Calculated properties

## amorphous ternary oxide containing gallium and zinc in a mole ratio of 1 to 1, Zn atom (neighbours O at 1.91, 1.94, 1.98 and 2.00 Å; nearest metal Zn at 2.92 Å; 4.99 Å from the defect) at an O vacancy (charge +1; the missing O was bonded to 2 Ga and 1 Zn; nearest metals Ga at 1.8 Å, Zn at 2.2 Å, Ga at 2.9 Å, Zn at 2.9 Å and Ga at 3.2 Å)
HSE06 on r²SCAN geometries results
remark: not checked against measurements; a learned potential made the glass; the isotropic part lacks core polarization; this form is never the stable one in HSE06
isotropic ⁶⁷Zn hyperfine coupling constant: 12.6 MHz
principal ⁶⁷Zn HFCC (smallest in magnitude): 11.5 MHz
intermediate-magnitude principal value of the ⁶⁷Zn hyperfine tensor: 11.8 MHz
principal ⁶⁷Zn HFCC (largest in magnitude): 14.4 MHz

## a-InGaZnO4, Zn atom (neighbours O at 1.96, 1.96, 2.08 and 2.20 Å; H at 1.75 Å; nearest metal Ga at 2.84 Å; 1.75 Å from the defect) at an O vacancy holding two H (charge +1; as two H on metals; the missing O was bonded to 1 Ga and 2 Zn; nearest metals Zn at 1.7 Å, Zn at 2.6 Å, Ga at 3.5 Å, Zn at 3.5 Å and Zn at 3.5 Å)
LAK on r²SCAN geometries results
remark: a learned potential made the glass; the isotropic part lacks core polarization; this form is never the stable one in HSE06
isotropic ⁶⁷Zn hyperfine coupling constant: 26.9 MHz
principal ⁶⁷Zn HFCC (smallest in magnitude): 13.2 MHz
intermediate-magnitude principal value of the ⁶⁷Zn hyperfine tensor: 24.8 MHz
principal ⁶⁷Zn HFCC (largest in magnitude): 42.7 MHz

## amorphous ternary oxide containing gallium and zinc in a mole ratio of 1 to 2, Zn atom (neighbours O at 1.94, 1.96 and 1.97 Å; nearest metal Zn at 2.67 Å; 1.73 Å from the defect) at an O vacancy (charge +1; the missing O was bonded to 4 Zn; nearest metals Zn at 1.7 Å, Zn at 1.7 Å, Zn at 2.2 Å, Zn at 3.2 Å and Zn at 3.3 Å)
HSE06 on r²SCAN geometries results
remark: not checked against measurements; a learned potential made the glass; the structure isn't a minimum in HSE06; the isotropic part lacks core polarization; this form is never the stable one in HSE06
isotropic ⁶⁷Zn hyperfine coupling constant: 257 MHz
principal ⁶⁷Zn HFCC (smallest in magnitude): 243 MHz
intermediate-magnitude principal value of the ⁶⁷Zn hyperfine tensor: 247 MHz
principal ⁶⁷Zn HFCC (largest in magnitude): 280 MHz

## amorphous ternary oxide containing gallium and zinc in a mole ratio of 1 to 5, Zn atom (neighbours O at 1.89, 2.00, 2.01 and 2.05 Å; nearest metal Zn at 2.82 Å; 2.89 Å from the defect) at interstitial H (charge 0; as H on metal; nearest metals Zn at 1.8 Å, Zn at 1.8 Å, Zn at 2.7 Å, Zn at 2.9 Å and Zn at 2.9 Å)
LAK on r²SCAN geometries results
remark: a learned potential made the glass; the isotropic part lacks core polarization; this form is never the stable one in HSE06
isotropic ⁶⁷Zn hyperfine coupling constant: -6.0 MHz
principal ⁶⁷Zn HFCC (smallest in magnitude): -5.6 MHz
intermediate-magnitude principal value of the ⁶⁷Zn hyperfine tensor: -6.1 MHz
principal ⁶⁷Zn HFCC (largest in magnitude): -6.4 MHz

## amorphous mixed oxide of indium, gallium and zinc in the atomic proportions 1:3:6, Zn atom (neighbours O at 1.94, 1.94, 2.02 and 2.27 Å; nearest metal Ga at 3.01 Å; 4.87 Å from the defect) at an O vacancy (charge +1; the missing O was bonded to 1 Ga and 2 Zn; nearest metals Zn at 1.6 Å, Ga at 1.8 Å, Zn at 2.4 Å, Zn at 2.6 Å and Ga at 2.8 Å)
r²SCAN results
remark: not checked against measurements; a learned potential made the glass; the isotropic part lacks core polarization; this form is never the stable one in HSE06
isotropic ⁶⁷Zn hyperfine coupling constant: 7.9 MHz
principal ⁶⁷Zn HFCC (smallest in magnitude): 6.6 MHz
intermediate-magnitude principal value of the ⁶⁷Zn hyperfine tensor: 7.8 MHz
principal ⁶⁷Zn HFCC (largest in magnitude): 9.2 MHz

## amorphous mixed oxide of indium, gallium and zinc in the atomic proportions 1:3:2, Zn atom (neighbours O at 1.95, 1.97, 2.05 and 2.43 Å; nearest metal Ga at 2.70 Å; 1.87 Å from the defect) at an O vacancy holding one H (charge 0; as H on metal; the missing O was bonded to 2 Ga and 1 Zn; nearest metals Ga at 1.7 Å, Zn at 1.9 Å, Ga at 1.9 Å, Ga at 2.9 Å and Zn at 3.5 Å)
HSE06 on r²SCAN geometries results
remark: not checked against measurements; a learned potential made the glass; the isotropic part lacks core polarization; this form is never the stable one in HSE06
isotropic ⁶⁷Zn hyperfine coupling constant: 167 MHz
principal ⁶⁷Zn HFCC (smallest in magnitude): 156 MHz
intermediate-magnitude principal value of the ⁶⁷Zn hyperfine tensor: 157 MHz
principal ⁶⁷Zn HFCC (largest in magnitude): 188 MHz

## amorphous mixed oxide of indium, gallium and zinc in the atomic proportions 1:1:4, Zn atom (neighbours O at 1.90, 1.95, 2.02 and 2.41 Å; nearest metal Zn at 2.74 Å; 3.15 Å from the defect) at an O vacancy holding one H (charge 0; as H on metal; the missing O was bonded to 4 Zn; nearest metals Zn at 1.5 Å, Zn at 2.3 Å, Zn at 2.9 Å, Zn at 3.1 Å and Zn at 3.2 Å)
HSE06 on r²SCAN geometries results
remark: not checked against measurements; a learned potential made the glass; it may ionize in a larger cell; the isotropic part lacks core polarization; this form is never the stable one in HSE06
isotropic ⁶⁷Zn hyperfine coupling constant: 37.8 MHz
principal ⁶⁷Zn HFCC (smallest in magnitude): 33.7 MHz
intermediate-magnitude principal value of the ⁶⁷Zn hyperfine tensor: 37.8 MHz
principal ⁶⁷Zn HFCC (largest in magnitude): 42.0 MHz

## amorphous mixed oxide of indium, gallium and zinc in the atomic proportions 5:1:3, Zn atom (neighbours O at 1.91, 1.96 and 1.96 Å; nearest metal Ga at 2.84 Å; 1.73 Å from the defect) at an O vacancy (charge +1; the missing O was bonded to 1 In, 1 Ga and 1 Zn; nearest metals Ga at 1.6 Å, Zn at 1.7 Å, In at 2.3 Å, Zn at 3.4 Å and In at 3.5 Å)
LAK on r²SCAN geometries results
remark: not checked against measurements; a learned potential made the glass; it may ionize in a larger cell; the isotropic part lacks core polarization; this form is never the stable one in HSE06
isotropic ⁶⁷Zn hyperfine coupling constant: 113 MHz
principal ⁶⁷Zn HFCC (smallest in magnitude): 101 MHz
intermediate-magnitude principal value of the ⁶⁷Zn hyperfine tensor: 106 MHz
principal ⁶⁷Zn HFCC (largest in magnitude): 132 MHz

## amorphous ternary oxide containing indium and zinc in a mole ratio of 1 to 3, Zn atom (neighbours O at 1.94, 1.98 and 2.04 Å; nearest metal Zn at 2.82 Å; 1.9 Å from the defect) with the most spin in its sphere at an O vacancy (charge +1; the missing O was bonded to 1 In and 3 Zn; nearest metals Zn at 1.9 Å, Zn at 1.9 Å, Zn at 2.5 Å, In at 2.6 Å and In at 3.3 Å)
r²SCAN results
remark: not checked against measurements; a learned potential made the glass; it may ionize in a larger cell; the isotropic part lacks core polarization; this form is never the stable one in HSE06
isotropic ⁶⁷Zn hyperfine coupling constant: 224 MHz
principal ⁶⁷Zn HFCC (smallest in magnitude): 215 MHz
intermediate-magnitude principal value of the ⁶⁷Zn hyperfine tensor: 218 MHz
principal ⁶⁷Zn HFCC (largest in magnitude): 238 MHz

## amorphous mixed oxide of indium, gallium and zinc in the atomic proportions 5:1:6, Zn atom (neighbours O at 1.96, 1.99, 2.08 and 2.17 Å; H at 1.68 Å; nearest metal In at 2.96 Å; 1.68 Å from the defect) at interstitial H (charge 0; as H on metal; nearest metals Zn at 1.7 Å, Zn at 2.0 Å, Zn at 2.5 Å, In at 2.6 Å and Zn at 3.0 Å)
LAK on r²SCAN geometries results
remark: a learned potential made the glass; the structure isn't a minimum in HSE06; the isotropic part lacks core polarization; this form is never the stable one in HSE06
isotropic ⁶⁷Zn hyperfine coupling constant: -38.5 MHz
principal ⁶⁷Zn HFCC (smallest in magnitude): -18.8 MHz
intermediate-magnitude principal value of the ⁶⁷Zn hyperfine tensor: -44.3 MHz
principal ⁶⁷Zn HFCC (largest in magnitude): -52.3 MHz

## amorphous mixed oxide of indium, gallium and zinc in the atomic proportions 3:1:2, Zn atom (neighbours O at 1.93, 1.99, 2.02 and 2.10 Å; H at 1.90 Å; nearest metal Zn at 2.89 Å; 1.9 Å from the defect) at interstitial H (charge 0; as H on metal; nearest metals Zn at 1.7 Å, Zn at 1.9 Å, In at 2.7 Å, Ga at 3.1 Å and In at 3.3 Å)
LAK on r²SCAN geometries results
remark: a learned potential made the glass; the structure isn't a minimum in HSE06; the isotropic part lacks core polarization; this form is never the stable one in HSE06
isotropic ⁶⁷Zn hyperfine coupling constant: -36.7 MHz
principal ⁶⁷Zn HFCC (smallest in magnitude): -26.2 MHz
intermediate-magnitude principal value of the ⁶⁷Zn hyperfine tensor: -38.5 MHz
principal ⁶⁷Zn HFCC (largest in magnitude): -45.2 MHz

## amorphous mixed oxide of indium, gallium and zinc in the atomic proportions 2:1:2, Zn atom (neighbours O at 1.91, 1.94 and 1.96 Å; nearest metal Zn at 2.82 Å; 1.89 Å from the defect) at an O vacancy (charge +1; the missing O was bonded to 2 In and 2 Zn; nearest metals Zn at 1.8 Å, Zn at 1.9 Å, In at 2.2 Å, In at 2.6 Å and Ga at 3.3 Å)
r²SCAN results
remark: not checked against measurements; a learned potential made the glass; it may ionize in a larger cell; the isotropic part lacks core polarization; this form is never the stable one in HSE06
isotropic ⁶⁷Zn hyperfine coupling constant: 156 MHz
principal ⁶⁷Zn HFCC (smallest in magnitude): 146 MHz
intermediate-magnitude principal value of the ⁶⁷Zn hyperfine tensor: 150 MHz
principal ⁶⁷Zn HFCC (largest in magnitude): 171 MHz

## amorphous In-Ga-Zn oxide (In:Ga:Zn = 2:1:1), Zn atom (neighbours O at 1.95, 1.95 and 2.14 Å; nearest metal In at 2.77 Å; 1.69 Å from the defect) with the most spin in its sphere at an O vacancy (charge +1; the missing O was bonded to 1 In, 1 Ga and 1 Zn; nearest metals Zn at 1.7 Å, Ga at 2.0 Å, In at 2.2 Å, Ga at 2.8 Å and Zn at 3.5 Å)
r²SCAN results
remark: not checked against measurements; a learned potential made the glass; it may ionize in a larger cell; the isotropic part lacks core polarization; this form is never the stable one in HSE06
isotropic ⁶⁷Zn hyperfine coupling constant: 464 MHz
principal ⁶⁷Zn HFCC (smallest in magnitude): 452 MHz
intermediate-magnitude principal value of the ⁶⁷Zn hyperfine tensor: 454 MHz
principal ⁶⁷Zn HFCC (largest in magnitude): 486 MHz

## amorphous ternary oxide containing gallium and zinc in a mole ratio of 2 to 1, Zn atom (neighbours O at 1.90, 1.95 and 2.04 Å; H at 1.79 Å; nearest metal Zn at 2.80 Å; 1.79 Å from the defect) at interstitial H (charge 0; as H on metal; nearest metals Zn at 1.7 Å, Zn at 1.8 Å, Zn at 2.1 Å, Ga at 3.3 Å and Ga at 3.5 Å)
HSE06 on r²SCAN geometries results
remark: a learned potential made the glass; the isotropic part lacks core polarization; this form is never the stable one in HSE06
isotropic ⁶⁷Zn hyperfine coupling constant: -27.9 MHz
principal ⁶⁷Zn HFCC (smallest in magnitude): -17.3 MHz
intermediate-magnitude principal value of the ⁶⁷Zn hyperfine tensor: -32.3 MHz
principal ⁶⁷Zn HFCC (largest in magnitude): -34.1 MHz

## amorphous In-Zn oxide (In:Zn = 1:1), Zn atom (neighbours O at 1.88, 1.90, 1.94 and 2.22 Å; H at 1.85 Å; nearest metal Zn at 2.88 Å; 1.85 Å from the defect) at interstitial H (charge 0; as H on metal; nearest metals Zn at 1.8 Å, Zn at 1.8 Å, In at 3.6 Å, In at 3.6 Å and Zn at 3.6 Å)
LAK on r²SCAN geometries results
remark: a learned potential made the glass; the isotropic part lacks core polarization; this form is never the stable one in HSE06
isotropic ⁶⁷Zn hyperfine coupling constant: -44.4 MHz
principal ⁶⁷Zn HFCC (smallest in magnitude): -27.6 MHz
intermediate-magnitude principal value of the ⁶⁷Zn hyperfine tensor: -49.4 MHz
principal ⁶⁷Zn HFCC (largest in magnitude): -56.3 MHz

## amorphous ternary oxide containing indium and zinc in a mole ratio of 1 to 5, Zn atom (neighbours O at 1.88 and 1.89 Å; nearest metal Zn at 2.48 Å; 2.3 Å from the defect) with the most spin in its sphere at an O vacancy (charge +1; the missing O was bonded to 1 In and 3 Zn; nearest metals Zn at 1.7 Å, Zn at 2.3 Å, Zn at 2.4 Å, In at 2.6 Å and Zn at 3.3 Å)
LAK on r²SCAN geometries results
remark: not checked against measurements; a learned potential made the glass; the isotropic part lacks core polarization; this form is never the stable one in HSE06
isotropic ⁶⁷Zn hyperfine coupling constant: 337 MHz
principal ⁶⁷Zn HFCC (smallest in magnitude): 325 MHz
intermediate-magnitude principal value of the ⁶⁷Zn hyperfine tensor: 329 MHz
principal ⁶⁷Zn HFCC (largest in magnitude): 357 MHz